{"compound": "LaZnPO", "space_group": "No. 129", "method": "MACE-MPA-0 (machine-learned potential)", "formation energy per atom [eV atom⁻¹]": -1.97}